- SrPd [Cmcm]: r2SCAN + SOC (remark: The undoped crystal's own electrons and holes change the coefficient by 10 μV/K or more up to 10²¹ per cm³ at 300 K, up to 10²¹ at 600 K and up to 10²¹ at 900 K, and the second set's often at heavier doping and lower temperature too. Those values, of which some even have their sign reversed, hang on the overlap, and on giving electrons and holes the same relaxation time) Seebeck coefficient S of the undoped material at 300 K -2 μV K⁻¹, Seebeck coefficient S of the undoped material at 600 K -14 μV K⁻¹, Seebeck coefficient S of the undoped material at 900 K -19 μV K⁻¹
- cubic Na3PSe4 [I-43m]: r2SCAN + SOC Seebeck coefficient S of the undoped material at 900 K -278 μV K⁻¹